Computed values

Compound  Space group  Case  Functional  Remark  Result
Ti3In  Fm-3m, #225  (110)-oriented surface, 6.9 Å thick layer  PET-OMat-S (machine-learned potential)  doubtful: the cell's symmetry or starting geometry may have kept it from a lower structure  γ_surf 1.46 J m-2
Hf3Zr2C5  I4/mmm, #139  neutral hydrogen at an interstitial site, 50-atom cell, chemical potentials of the pure elements  PBEsol  -  energy of formation 0.62 eV